Calculated properties

## amorphous phase of In-Ga-Zn-O with 1:3:6 cation stoichiometry, 11 O atoms (those within 4 Å of the defect) at an O vacancy holding one H (charge +1; as H on metal; the missing O was bonded to 2 Ga and 2 Zn; nearest metals Ga at 1.9 Å, Zn at 2.1 Å, Zn at 2.5 Å, Ga at 3.0 Å and Zn at 3.1 Å)
r²SCAN results
remark: not checked against measurements; a learned potential made the glass; without the cell's charged background, about 0.2 eV higher per unit of positive charge
initial-state contribution to the mean oxygen 1s binding-energy shift from the same atoms in the absence of the defect: -0.03 eV

## amorphous InGaZnO4 (a-InGaZnO4), 13 O atoms (those within 4 Å of the defect) at an O vacancy holding one H (charge -1; as H on metal; the missing O was bonded to 2 In and 2 Zn; nearest metals In at 2.0 Å, Zn at 2.0 Å, In at 2.5 Å, Zn at 2.8 Å and Ga at 3.6 Å)
r²SCAN results
remark: not checked against measurements; a learned potential made the glass; it may ionize in a larger cell; metals trap two of the electrons, and in HSE06 such forms are almost never as stable as charge +1; without the cell's charged background, about 0.2 eV higher per unit of positive charge
initial-state contribution to the mean oxygen 1s binding-energy shift from the same atoms in the absence of the defect: 0.10 eV